the aqueous equilibrium [CrO3(OH)]⁻ + H2O2 ⇌ [CrO2(O2)(OH)]⁻ + H2O, ligand, in any protonation state: peroxide by ωB97M-V/SMD//B3LYP-D4 with 12 explicit outer waters (remark: not checked against measurements, and ωB97M-V/SMD's mean absolute error on binding constants is 1.8 log units) => log10 equilibrium constant (25 °C) 2.3, standard reaction Gibbs energy at 25 °C -12.8 kJ/mol
Ti (P63/mmc, #194), nitrogen atoms inserted at random interstitial positions, c = 6.2/100 per lattice site by PBEsol => density of states at the Fermi level 0.81 states/(eV atom)
vanadium-doped 2H-MoSe2 (P63/mmc) at a doping level of 3.2×10²⁰ atoms/cm³ (2% Mo-site substitution), bulk layered compound, periodic impurities in the neutral charge state, lattice vectors from r2SCAN+rVV10 before doping, SOC off by LAK on r²SCAN+rVV10 geometries (remark: not checked against measurements) => number of free holes per dopant atom 1
zinc-blende GaAs (F-43m), Cd on Ga's site, charge -1, no free-carrier scattering, 1e20 defects/cm³ by r²SCAN + T-matrix and Boltzmann transport (remark: this method missed its lab check on dopants that give free carriers) => lattice thermal conductivity at 300 K with defect scattering from the mass difference only 36.8 W m-1 K-1